Calculated properties

zircon (ZrSiO4), Ca_Zr center / r²SCAN / unpaired electrons (charge 0) 0.0 / unpaired electrons (charge -1) 1 / unpaired electrons (charge -2) 0.0